Formula & Symmetry & Case & observed & Method & Remark & Result \\
\hline
Ca2HfSnO6 & P2_1/c & - & - & SevenNet-l3i5+D3(BJ) (machine-learned potential) & - & G_Hill 84.77 GPa; Young's modulus (Voigt–Reuss–Hill average) 216.4 GPa; maximum zone-centre phonon frequency ω_max of the modelled cell 748.6 1/cm; energy of mixing ΔE_mix (reference states: CaSnO3 and CaHfO3, both in space group Pnma) -7.380 meV atom⁻¹; polycrystalline Poisson's ratio ν (Hill average) 0.276; longitudinal sound speed in the polycrystalline material 6.643 km s⁻¹ \\
MnFe6 & C2/m & (001)-oriented surface, thickness t = 14.4 Å & - & MEAM (force field) & - & surface energy σ 2.4 J/m^2 \\
NbRh & P4/mmm & Mo substitutional on Nb, 1-in-16 replacement & - & SCAN & doubtful: it includes the strain energy of another functional's geometry & substitution energy E_sub 0.2 eV \\
TiNbRu4Al2 & R-3m & Sn substitutional on Nb, 1-in-4 replacement & - & PBE & - & substitution energy E_sub 1.1 eV \\
reidite (ZrSiO4) & I4_1/a & (001)-oriented surface, thickness t = 5.2 Å & - & PBEsol & - & average nearest-neighbor distance ⟨dNN⟩ 1.731 angstrom; geometric slab thickness excluding atomic radii 4.274 angstrom; minimum interatomic distance 1.659 angstrom \\
rock-salt CsF & Fm-3m & - & band gap 10.0 eV & AM05 & - & theoretical band-gap energy 5.6 eV \\
Si4GeC3 & Cmm2 & Sb substitutional on Ge, at a (110) biaxial strain of -3% (ordered structure's axes), site fraction 1/4 & - & PET-OMAD-S (machine-learned potential) & - & substitution energy E_sub 2.1 eV \\
HfZr3Nb4N8 & P-6m2 & - & - & PET-MAD-S 1.6 (machine-learned potential) & - & c44 160.6 GPa; maximum zone-centre phonon frequency ω_max of the modelled cell 669.3 1/cm; energy of mixing ΔE_mix (reference states: ZrNbN2 and HfNbN2, both in space group P3m1) -0.828 meV atom⁻¹; polycrystalline Poisson's ratio ν (Hill average) 0.208; longitudinal sound speed in the polycrystalline material 7.444 km s⁻¹; transverse acoustic velocity vT in polycrystalline form 4.521 km s⁻¹ \\
In4Sb2AsP & P-42m & - & - & PET-OMAD-S (machine-learned potential) & - & compression modulus 48 GPa \\
ScTiC2 & R-3m & - & - & PBEsol & - & E_f -0.6 eV atom⁻¹ \\
Au3Ag3Sn2 & Amm2 & In substitutional on Au (site 2 of 2), 1-in-12 replacement & - & r2SCAN & doubtful & density of states within about 0.4 eV of the Fermi energy 0.305 states/eV per atom \\
NaSi2N3 & Cmc2_1 & - & - & HSE06@PBE & - & theoretical band-gap energy 5.7 eV \\
NiCu & P4/nmm & (110)-oriented surface, thickness t = 7.0 Å & - & PBEsol & - & surface energy σ 2.2 J/m^2 \\
LuNbO4 & P2_1 & - & - & MACE-MPA-0 (machine-learned potential) & - & Debye temperature derived from elastic moduli 469.8 K \\
YSc3AlN5 & Imm2 & - & - & PET-MAD-S 1.6 (machine-learned potential) & doubtful: the cell and its end members may not have kept one structure & energy of mixing ΔE_mix (reference states: YSc4N5 and YAl4N5, both in space group Immm) 52.66 meV atom⁻¹ \\
LiGaO2 & Pna21 & - & - & WC & doubtful: it includes the strain energy of another functional's geometry & E_f -2.0 eV atom⁻¹ \\
HfTiO4 & Pmc2_1 & - & HfTiO4 (Pbcn): density 7.21 g/cm³ & PBEsol & - & ρ 4.391 g/cm^3; average nearest-neighbor distance ⟨dNN⟩ 1.890 angstrom; lattice parameter a 3.849 angstrom; unit cell dimension c 6.124 angstrom; average distance from Hf to its 5 nearest neighbors 2.009 angstrom \\
YSi2TaO8 & I-4 & neutral O vacancy (site 1 of 2), 24 atoms/cell & - & PBE0@PBE & - & theoretical gap between the highest occupied and lowest unoccupied levels 3.147 eV \\
W2Mo2Se7Te & Pm & sheet, 2 layers & - & HSEsol & - & theoretical minimum direct band gap 1.803 eV \\
CoAg & P4/mmm & - & - & LDA & doubtful: it includes the strain energy of another functional's geometry & mixing energy relative to Ag and Co in the Fm-3m structure 480.7 meV atom⁻¹ \\
ScTaB2 & Pmn2_1 & (100)-oriented surface, thickness t = 6.3 Å & - & PBEsol & - & average nearest-neighbor distance ⟨dNN⟩ 2.049 angstrom; geometric slab thickness excluding atomic radii 5.089 angstrom; minimum interatomic distance 1.731 angstrom \\
VW3 & Cmmm & (010) surface, 8.9 Å film & - & LDA & - & workfunction 4.7 eV \\
Pb2SSe & R-3m & (11-20)-oriented surface, thickness t = 6.5 Å & - & PET-MAD-S 1.6 (machine-learned potential) & - & surface energy σ 0.6 J/m^2 \\
PbSi9 & R3m & - & - & r2SCAN & - & cell volume per atom 22 Å³/atom \\